Computed values

Pd9 W1 Zn2 [P4/mmm, No. 123] / MS-PBEl (remark: doubtful: it includes the strain energy of another functional's geometry) / enthalpy of formation: -0.28 eV per atom